First-principles data

Q: What does PBE+U give for F4Hg2Ni (space group Imma, no. 74)?
A: The lattice constant a is 6.165 Å, the lattice constant b is 8.030 Å and the lattice constant c is 9.682 Å.

Q: What does rSCAN give for CaFeLa2O6 (space group R-3, no. 148) (in the unit cell of SrLa2FeO6)?
A: The largest spin moment on one atom is 3.433 μB.

Task: estimate the rev-vdW-DF2 result for N3Ti2Zr (space group P-3m1, no. 164) (-0.75% axial strain in the [0001] direction).
Answer: calculated band gap 0.0 eV

Task: estimate the PET-OMat-S+D3(BJ) (machine-learned potential) result for ordered Mg0.25Zn0.75O (space group P3m1, no. 156) (-3.6% (0001) biaxial strain).
Answer: energy relative to the unstrained cell 21.48 meV/atom and mean in-plane stress, positive in tension -8.066 GPa

Task: estimate the PBE+D3(BJ)-ATM result for ordered In0.25Sc0.75N (space group P-6m2, no. 187).
Answer: hole mass (harmonic mean over directions) 0.287 m_e

Task: estimate the DFT-PBEsol result for L10 NiPt (space group P4/mmm, no. 123).
Answer: net moment 0.5 μB per atom
Experiment gives NiPt (disordered, Fm-3m) a saturation moment per atom of 0.25 μB (disordered, vibrating sample magnetometer).

Q: What does DFT-PBE give for BCu2GaS4 (space group I-4, no. 82)?
A: The volume is 17 Å³ per atom.

Q: What does PET-MAD-S 1.6 (machine-learned potential) give for NbSi4Ti2V (space group Pmmm, no. 47) (-3% (001) biaxial strain)?
A: The energy relative to the unstrained cell is 13.98 meV/atom and the mean in-plane stress, positive in tension is -5.351 GPa.

Task: estimate the DFT-PBE result for CMg3Te (space group Pm-3m, no. 221) (-0.8% (001) biaxial strain).
Answer: energy relative to the unstrained cell 1.224 meV/atom and mean in-plane stress, positive in tension -1.118 GPa

Task: estimate the DFT-PBE result for ordered Al0.5Ga1.5O3 (space group Cm, no. 8).
Answer: volume 11 Å³ per atom

Task: estimate the r2SCAN+rVV10 result for IrAl3 (space group Pmm2).
Answer: transverse speed of sound in a polycrystal 2.782 km/s and elastic Debye temperature 383.4 K

Task: estimate the rigid-ion Morse (force field) result for BaSrTi2O6 (space group Fm-3m) (+1% uniaxial strain along [110]).
Answer: energy relative to the unstrained cell 0.921 meV/atom and uniaxial stress, positive in tension 2.352 GPa

Task: estimate the PET-OMat-S+D3(BJ) (machine-learned potential) result for Zn2SSe (space group P3m1).
Answer: energy of formation -0.8 eV per atom

Task: estimate the MACE-MPA-0 (machine-learned potential) result for FeNiPdPt (space group Pmm2, no. 25).
Answer: bulk modulus 200 GPa

Q: What does PBE+U give for Al5Ba2Eu2 (space group P63/mmc, no. 194)?
A: The largest spin moment on one atom is 6.800 μB.

Q: What does DFT-PBE give for IrPdSi2 (space group Pmn21, no. 31)?
A: The energy of formation is -0.6 eV per atom.

Task: estimate the GFN1-xTB (tight binding) result for CGe3 (space group P-6m2, no. 187).
Answer: volume 19 Å³ per atom

Q: What does DFT (r2SCAN) give for anatase-type zirconium(IV) oxide?
A: The static permittivity is 15.
Measurements on ZrO2 (phase not stated) find a static permittivity of 25.

Task: estimate the PET-OMAD-S (machine-learned potential) result for Sn4S5SeTe2 (space group Cm) (+4.5% biaxial strain in the (010) plane).
Answer: volume 27 Å³ per atom

Q: What does DFT (LDA) give for NbO6Pb2Zr (space group P4mm, no. 99) (remark: doubtful: it includes the strain energy of another functional's geometry)?
A: The energy relative to the P4/mmm structure is -7.62 meV/atom.

Task: estimate the DFT (LDA) result for CuO2Pb (space group P4mm, no. 99) (remark: without LO-TO splitting).
Answer: top optical phonon 547 cm⁻¹

Task: estimate the DFT-PBE result for BiCa2NbO6 (space group P4/mmm, no. 123).
Answer: density 5.232 g/cm³, mean distance to the nearest neighbour 2.229 Å, lattice constant a 4.244 Å, lattice constant c 8.424 Å and mean distance from the Ca site to its 12 nearest neighbours 2.995 Å

Task: estimate the DFT (LDA) result for Ga2N4NbTa (space group P-6m2, no. 187) (P-6m2 ordering, 20% unlike pairs) (remark: doubtful: it includes the strain energy of another functional's geometry).
Answer: energy relative to the P-6m2 order with 40% unlike pairs 137.3 meV/atom

Q: What does DFT-PBE give for MoN3W2 (space group P-6m2, no. 187) (-2% (0001) biaxial strain)?
A: The volume is 10 Å³ per atom.